Computed values

r2SCAN+rVV10 run on antipolar orthorhombic Pbca Hf0.5Zr0.5O2 with a barium cation fraction of 3.12% and a compensating oxygen-vacancy concentration of 1.56% of O sites, 0% biaxial strain relative to the polar phase's (111) plane, lowest-energy orientation for this phase, one Zr16Hf15BaO63 SQS cell finished: mean Ba charge state from Bader partitioning, positive for electron loss = 1.54 e, mean Hf charge state from Bader partitioning, positive for electron loss = 2.73 e, mean Zr charge state from Bader partitioning, positive for electron loss = 2.68 e, mean O charge state from Bader partitioning, positive for electron loss = -1.35 e